First-principles data

| Formula | Space group | System | observed | Theory | Result |
|---|---|---|---|---|---|
| AuAg4CuSn4 | Pm | P = 1 GPa | - | GGA-PBEsol | cell length a 5.891 Å; unit-cell parameter b 4.607 Å; c-axis lattice parameter 7.572 Å; ρ_calc 9.488 g/cm³; average nearest-neighbor distance 2.754 Å; shortest center-to-vertex distance in the Sn coordination polyhedron 2.669 Å |
| rock-salt InTe | - | - | a = 6.16 Å (NaCl type, made at high pressure and temperature); InTe (I4/mcm): density 6.29 g/cm³ (298 K) | r²SCAN | cell length a 6.232 Å; ρ_calc 6.654 g/cm³; average nearest-neighbor distance 3.116 Å; shortest center-to-vertex distance in the Te coordination polyhedron 3.116 Å; d_max from Te to its first coordination shell 3.116 Å |